Bi$_{2}$Pd$_{8}$Sc [Immm, #71] was studied in DFT-r2SCAN, where its total DOS at the Fermi energy calculated with SOC equals 0.33 per eV per atom.
Zn$_{4}$Au$_{3}$Cu$_{2}$ [C2/m, #12] was studied in DFT-r2SCAN, where its electron occupation of the 3d subshell per copper atom equals 9.8, its Cu 3d-band center vs. E$_{F}$ (occupied states) equals -3.00 eV, its electron occupation of the 5d subshell per gold atom equals 9.8, its Au 5d-band center vs. E$_{F}$ (occupied states) equals -5.28 eV, its electron occupation of the 3d subshell per zinc atom equals 10 and its Zn 3d-band center vs. E$_{F}$ (occupied states) equals -7.85 eV.
Within DFT-r2SCAN, SnCuAs$_{2}$ [I$\bar{4}$2d, #122] is found to have a formation energy of -0.04 eV atom⁻¹.
V5RhPd4 [P4/mmm] was studied in DFT-r2SCAN, where its largest sphere-integrated spin magnetic moment equals 1.37 μB.
TiCe$_{2}$Na$_{3}$S$_{6}$ [C2/m, #12] was studied in DFT-r2SCAN, where its EFG V$_{zz}$ (Ti) equals 5.76 ×10²¹ V/m², its (V$_{xx}$ − V$_{yy}$)/V$_{zz}$ at the Ti site equals 0.41, its abs(C$_{Q}$) for Ti equals 34.4 MHz and its position of the highest-frequency peak in the titanium NQR spectrum equals 7.24 MHz.
Within DFT-r2SCAN, Pt$_{7}$Eu$_{3}$B$_{2}$ [R$\bar{3}$m, #166] is found to have a bare plasma frequency ω$_{pl}$ of 2.57 eV, a √⟨v_F²⟩ of 3.05 ×10⁵ m/s, a product of resistivity and mean free path of 32.0 ×10⁻¹⁶ Ω m², a ħω_p,min of 2.04 eV, a Drude plasma energy (maximum over directions) of 3.39 eV and a product of resistivity and electron mean free path along the most favourable axis of 20.1 ×10⁻¹⁶ Ω m².
PuK$_{3}$Cl$_{6}$ [R$\bar{3}$, #148] was studied in r²SCAN+rVV10, where its magnetic moment per atom equals 0.50 μB per atom.
Within DFT-r2SCAN, InZn$_{2}$PdSr [Imm2, #44] is found to have a worst-axis ρ$_{0λ}$ of 22.4 ×10⁻¹⁶ Ω m².
Within r²SCAN+rVV10 shifted to the HSE06 gap, UDy$_{2}$Rb$_{2}$S$_{6}$ [C2/m, #12] (remark: 4f levels left out) is found to have a calculated onset energy in excess of the band gap E$_{g}$ of 0.04 eV, a photon energy hν at the 10 per micron onset of direct absorption of 4.51 eV, an α$_{direct}$ at λ = 589 nm of 0.00 per μm and a photovoltaic efficiency limit of a 0.5 μm film from direct optical transitions of 3.7 %.
Within DFT-r2SCAN, Zn$_{2}$EuSi$_{2}$ [I4/mmm, #139] is found to have an atomic volume of 18.2 Å3/atom.
Zn$_{3}$Pt$_{4}$La$_{2}$Ge [P$\bar{4}$m2, #115] was studied in DFT-r2SCAN, where its volume-normalized absorption cross section of a small nanosphere in water (400–700 nm) equals 19 μm²/μm³ and its volume-normalized absorption cross section of a small nanosphere in water (700–1350 nm) equals 5.6 μm²/μm³.
DyCsGeBr$_{6}$ [P312, #149] was studied in r²SCAN+rVV10, where its minimum Dy–Br interatomic distance equals 2.79 angstrom, its minimum Ge–Br interatomic distance equals 2.80 angstrom and its minimum Cs–Br interatomic distance equals 3.56 angstrom.